HSE run on Pd (311) [Fm-3m], 10.5 Å thick film finished: electron work function = 4.98 eV; vs lab value: Pd (Fm-3m): work function 4.97 eV (after 1000 h outgassing at 900 K, photoelectric)
Stillinger-Weber (force field) run on ZnHgTe2 (110) [I-42d], 11.1 Å thick film finished: γ_surf = 0.56 J/m2
r²SCAN run on W5Ta7 [Cmmm] finished: unit cell dimension a = 6.478 Å, length of lattice vector b = 19.56 Å, c lattice constant = 3.222 Å
GGA-PBEsol run on Sc2CS [R-3m] finished: volume per atom = 14.8 Å³ per atom
r2SCAN+SOC run on Ga2In2PSb3 [Amm2], point defect Ge_Ga (next to 4 Sb), substitution level 1/8 (remark: doubtful: it includes the strain energy of another functional's geometry) finished: ΔE_sub = 0.98 eV
HSE run on A15 AuV3, point defect Rh_V, substitution level 1/24 finished: mean density of states in a window of roughly ±0.4 eV centred on EF = 0.792 states/eV per atom
HSE run on AuNiY [P21/c], point defect In_Au, substitution level 1/8 finished: mean density of states in a window of roughly ±0.4 eV centred on EF = 0.487 states/eV per atom
vdW-DF-C09 run on GaInSeTe [R3m], neutral point defect V_Ga (next to 1 In and 3 Se), relative to the pure elements, supercell of 32 atoms (remark: doubtful: it includes the strain energy of another functional's geometry) finished: defect formation enthalpy ΔHf = 2.00 eV
r2SCAN+D3(BJ)+SOC run on Ti2SbTe2 [R-3m], neutral point defect Sb_i, relative to the pure elements, supercell of 35 atoms (remark: doubtful: it includes the strain energy of another functional's geometry) finished: defect formation enthalpy ΔHf = 2.23 eV
HSE run on Ga2Mo3VC2 (11-20) [P3m1], 4.5 Å thick film finished: theoretical band gap = 0.00 eV
r²SCAN run on Mo3 Re1 S4 Se4 [Imm2], neutral Re-on-Se antisite (next to 3 Mo), 24-atom supercell finished: mean density of states in a window of roughly ±0.4 eV centred on EF = 0.465 states/eV per atom
r²SCAN run on NiPt2Ru3 [Cm] finished: incompressibility = 290 GPa